AgF₆Te in P-31c, trigonal, Bi atom occupying a Te lattice site (Bi_{Te}), sublattice concentration 1/4
functional: LDA
density of states N(E) averaged over approximately E_F ± 0.4 eV: 0.186 states/eV per atom

Au₂Pd₅Zn₂ in C2/m, monoclinic, neutral Pd vacancy defect (Vac_{Pd}) (next to 2 Au, 6 Pd and 4 Zn), 36-atom simulation cell
functional: r2SCAN+SOC
density of states N(E) averaged over approximately E_F ± 0.4 eV: 0.444 states/eV per atom

InPdPtY in F-43m, cubic
functional: HSE12s
density of states N(E) averaged over approximately E_F ± 0.4 eV: 0.410 states/eV per atom

K2MgCoH6 in P-3, neutral K vacancy, 30-atom cell
functional: PBEsol
density of states N(E) averaged over approximately E_F ± 0.4 eV: 0.226 states/eV per atom

Hf₄NbS₁₀ in C2/m, monoclinic, Cl atom occupying a S lattice site (Cl_{S}) (site 3 of 5), sublattice concentration 1/30
functional: HSE03
remark: doubtful: the cells may differ in a second way, such as a distortion that only some of them made, so their differences needn't come from the stated change
density of states N(E) averaged over approximately E_F ± 0.4 eV: 0.145 states/eV per atom

Ta5Sb4 in I4/m
functional: PBEsol
density of states N(E) averaged over approximately E_F ± 0.4 eV: 0.382 states/eV per atom

Ag₆Al₅ in Cm, monoclinic
functional: HSEsol
density of states N(E) averaged over approximately E_F ± 0.4 eV: 0.269 states/eV per atom

Ca₂Pd in P31m, trigonal
functional: PBEsol
density of states N(E) averaged over approximately E_F ± 0.4 eV: 0.464 states/eV per atom

InIrO₈Sc₂ in Cmmm, orthorhombic, neutral antisite In on the Sc sublattice (In_{Sc}), 24-atom simulation cell
functional: HISS
density of states N(E) averaged over approximately E_F ± 0.4 eV: 0.029 states/eV per atom

La₂MgPt₃Zn₄ in C222, orthorhombic, Ag atom occupying a Zn lattice site (Ag_{Zn}) (site 1 of 3), sublattice concentration 1/12
functional: optPBE-vdW
density of states N(E) averaged over approximately E_F ± 0.4 eV: 0.514 states/eV per atom

6H-BaRuO3 in P63/mmc, P substituting for O (site 2 of 2), 1 in 18
functional: r²SCAN
density of states N(E) averaged over approximately E_F ± 0.4 eV: 0.594 states/eV per atom

Hf2CoNiSi2Ge2 in Pm
functional: optB86b-vdW
density of states N(E) averaged over approximately E_F ± 0.4 eV: 0.423 states/eV per atom